* GaTiPt₂ (space group P6₃/mmc): a learned potential, on a structure that the potential relaxed and DFT didn't mean atomic volume of the structure optimised with a machine-learned potential and not with DFT 15.78 Å³ per atom, ΔEf with both energy and relaxation from an ML potential instead of DFT -0.849 eV atom⁻¹, MLIP energy above competing phases (MLIP-relaxed structure, no DFT relaxation) 24 meV per atom
* VTiCuBr₆ (space group P4₂/m): a learned potential, on a structure that the potential relaxed and DFT didn't mean atomic volume of the structure optimised with a machine-learned potential and not with DFT 28.33 Å³ per atom, ΔEf with both energy and relaxation from an ML potential instead of DFT -1.058 eV atom⁻¹, MLIP energy above competing phases (MLIP-relaxed structure, no DFT relaxation) 62 meV per atom
* CrSrB₂O₅ (space group Pmma): a learned potential, on a structure that the potential relaxed and DFT didn't mean atomic volume of the structure optimised with a machine-learned potential and not with DFT 12.21 Å³ per atom, ΔEf with both energy and relaxation from an ML potential instead of DFT -2.692 eV atom⁻¹, MLIP energy above competing phases (MLIP-relaxed structure, no DFT relaxation) 123 meV per atom
* LuSbO₄ (space group C2/c): a learned potential, on a structure that the potential relaxed and DFT didn't mean atomic volume of the structure optimised with a machine-learned potential and not with DFT 11.67 Å³ per atom, ΔEf with both energy and relaxation from an ML potential instead of DFT -2.636 eV atom⁻¹, MLIP energy above competing phases (MLIP-relaxed structure, no DFT relaxation) 99 meV per atom